formula; space group; case; functional; volume [Å³/atom]
AgCuNiSn; F-43m; (001) plane strained biaxially by +0.5%; DFT-PBE; 15.4
Au2Cu2BiSb; I4mm; -; DFT-PBEsol; 18.9